gas-phase reaction SiH2Br2 → SiHBr2 + H | a collision-limit estimate on ωB97M-V//PBE0-D3(BJ) (remark: not checked against measurements) | upper-limit estimate of log10(k_∞ / s⁻¹) at T = 200 °C -24.5 | upper-limit estimate of log10(k_∞ / s⁻¹) at T = 300 °C -17.2 | upper-limit estimate of log10(k_∞ / s⁻¹) at T = 400 °C -12.1
gaseous WH2, name: tungsten dihydride | ωB97X-D3(BJ) | net atomic charge of tungsten in the Hirshfeld scheme 0.26 e | Hirshfeld (stockholder) charge of each H atom -0.13 e | Hirshfeld spin population ρ_spin(W) 3.94 | Hirshfeld spin population on each H atom 0.03
reaction Ru(dmbd)(CO)3* → Ru(dmbd)(CO)2* + CO* on Ru(0001), dmbd: 2,3-dimethylbutadiene | optB88-vdW//rev-vdW-DF2 (remark: this method puts whole depositions too far uphill; a ligand is bound by another atom than usual) | reaction energy E_rxn, non-interacting separate adsorbates -0.41 eV
gaseous SeH(OiPr), name: hydrido(isopropoxo)selenium | ωB97X-D3(BJ) | net atomic charge of selenium in the Hirshfeld scheme 0.07 e | q_Hirshfeld(terminal H on central Se) 0.03 e | Hirshfeld partial charge of the isopropoxo ligand -0.11 e